monoclinic SnSi2C3 (Cm) by DFT (PBEsol) (remark: doubtful: it includes the strain energy of another functional's geometry) → E_f 0.21 eV per atom